DFT results

monoclinic ordered GaP0.125As0.875 (space group Cm, monoclinic), silicon-on-gallium substitution (Si_Ga) (site 2 of 8), 1 out of 16
functional: N12
remark: doubtful
substitution energy E_sub: 1.3 eV